{"formula": "reaction MoH2Cp2* + H* → MoH2(Cp)* + CpH* on Mo(111)", "xc": "rev-vdW-DF2", "remark": "this method missed its lab check; an adsorbate's ring lies on the surface, and has nearly left its metal; the saddle is only one stage's, and another may be higher; the barrier may be far too high, as the path may not begin at the reactant's lowest pose; DFT didn't follow the whole path", "activation energy relative to the separately adsorbed reactants [eV]": 1.83}
{"formula": "gas-phase ligand exchange Cu(iPr-amd) + BCl3 → CuCl + BCl2N(C(CH3)(NCH(CH3)2))(CH(CH3)2)", "case": "iPr-amd: N,N'-diisopropylacetamidinate", "xc": "collision theory for hard spheres 5 Å across", "remark": "not checked against measurements; no saddle was found, and the real rate may be far lower; the pair may be trapped as a complex", "decadic logarithm of an upper limit on the reaction rate constant in cm³ per molecule per second at 100 °C in the high-pressure limit": -9.6, "decadic logarithm of an upper limit on the reaction rate constant in cm³ per molecule per second at 200 °C in the high-pressure limit": -9.5, "decadic logarithm of an upper limit on the reaction rate constant in cm³ per molecule per second at 300 °C in the high-pressure limit": -9.5, "decadic logarithm of an upper limit on the reaction rate constant in cm³ per molecule per second at 400 °C in the high-pressure limit": -9.5}
{"formula": "2H-aluminum nitride", "case": "defect pair of substitutional hafnium on the aluminum site and substitutional zinc on the aluminum site, charge -1, spin 1/2, about Cs symmetry, nucleus: N with 4 Al at 1.87 to 1.90 Å, 3.66 Å from the atom with the most spin, mean of 2 alike", "xc": "HSE", "remark": "the sign means little, as η is near 1", "e²Qq/h (¹⁴N) [MHz]": -0.12, "η": 0.99}
{"formula": "bare W(110) surface", "case": "ordered monolayer of the carboxylic acid C7HF5O2 (R-COOH → RCOO* + ½ H2, R = pentafluorophenyl), surface density 4.04 molecules per nm², 2 in each cell", "xc": "r²SCAN+rVV10 on rev-vdW-DF2 geometries", "remark": "not checked against measurements", "per-molecule reaction energy ΔEr (from the uncoated surface and gaseous reactant, ΔEr < 0 favorable) [eV]": -2.88, "surface work function prior to functionalisation [eV]": 5.01}